Calculated properties

* Zr3Ni2IrAl3 in P-62m: r2SCAN real dielectric function ε_1(633 nm) 1.4, imaginary part of the dielectric function at 633 nm 30
* HfTa3Cr8 in P3m1: r2SCAN heat of formation 0.08 eV per atom
* La8As3Se4 in C2/m: r²SCAN+rVV10 La 5d projected DOS at the Fermi level (states/eV per La atom) 0.66, La 4f projected DOS at the Fermi level (states/eV per La atom) 0.095, As 4s projected DOS at the Fermi level (states/eV per As atom) 0.002, As 4p projected DOS at the Fermi level (states/eV per As atom) 0.082, Se 4p projected DOS at the Fermi level (states/eV per Se atom) 0.042
* BaMgVF7 in P21/c: r²SCAN+U density-of-states mass of conduction electrons 30 m_e, electron effective density of states (Nc) at 300 K 4.1e+21 cm^-3, energy separation to the next conduction band of the same spin 0.00 eV, opposite-spin CB edge relative to the overall CB minimum 1.25 eV, m_h* (DOS) 26 m_e, effective density of states in the valence band at 300 K 3.2e+21 cm^-3
* K2TcOCl5 in Pnma: r²SCAN+rVV10 average Bader volume per K atom 20.4 Å³, average Bader volume per Tc atom 11.7 Å³, average Bader volume per O atom 16.1 Å³, average Bader volume per Cl atom 28.8 Å³
* SrCdSbH in P3m1: r²SCAN shifted to the HSE06 gap RI at 589 nm (polarization ⊥ c) 4.01, refractive index for 589 nm light polarised parallel to the c-axis 3.30
* BiAl2SbO8 in Cmmm: r2SCAN first-neighbor distance r(Al–O) 1.90 Å, first-neighbor distance r(Sb–O) 1.97 Å, first-neighbor distance r(Bi–O) 2.05 Å
* Ni3Si in I4/mmm: r2SCAN 450 nm reflectance 59 %, 550 nm reflectance 63 %, 633 nm reflectance 64 %, 650 nm reflectance 65 %
* Tm5V2O12 in C2/m: r²SCAN+U first-neighbor distance r(V–O) 1.83 Å, first-neighbor distance r(Tm–O) 2.23 Å
* IrZn3 in I4/mmm: r2SCAN 400–700 nm absorption cross section per volume of a sphere in water in the small-particle limit 14 μm²/μm³, 700–1350 nm absorption cross section per volume of a sphere in water in the small-particle limit 6.9 μm²/μm³
* NaAuF6 in R-3: r2SCAN electron effective mass 18.00 m_e
* LaMn4O(BO3)3 in Cm: r²SCAN+U boron 2p occupation number per atom 1.1, B 2p-band center vs. VBM (occupied states) -5.87 eV, oxygen 2p occupation number per atom 5.0, O 2p-band center vs. VBM (occupied states) -4.05 eV
* Li3Rh2Zn in Fddd: r2SCAN heat of formation -0.25 eV per atom
* LiUF4 in C2/c: r²SCAN+U heat of formation -3.70 eV per atom
* Sn2ClF3 in P213: r2SCAN fluorine 2p occupation number per atom 5.6, F 2p-band center vs. VBM (occupied states) -4.41 eV
* MgHf4Pd15 in P4/mmm: r2SCAN mean interband ε″ (800–2500 nm) 12
* TaPt12Al3 in P4/mmm: r2SCAN Fermi-level DOS including spin-orbit effects 0.42 per eV per atom, cohesive energy with SOC 5.73 eV per atom
* AlAsSe3 in C2/m: r²SCAN with spin–orbit coupling bandgap (r2SCAN, SOC included) 1.05 eV
* Mn4CoRu3 in P4/mmm: r2SCAN heat of formation -0.12 eV per atom
* BaRhAl in Pnma: r2SCAN wavelength of the reflectance dip 700 nm, dip reflectivity R_dip 51 %
* La4PdSe2S in P2/m: r²SCAN+rVV10 selenium 4p occupation number per atom 4.4, mean energy of the filled selenium 4p states measured from the Fermi level -4.20 eV, sulfur 3p occupation number per atom 4.5, mean energy of the filled sulfur 3p states measured from the Fermi level -4.45 eV
* Ca2ZnBiSb in Cmc21: r²SCAN+rVV10 electron effective mass along a 0.14 m_e, m_e*[001] 0.81 m_e, conduction-band effective mass along b 1.1 m_e
* Mg3Ni2Ge2 in Pbcm: r2SCAN average Bader charge of Mg 1.58 e, average Bader charge of Ni -1.10 e, average Bader charge of Ge -1.28 e
* Rh2PtGa in P4/mmm: r2SCAN bulk modulus B 239 GPa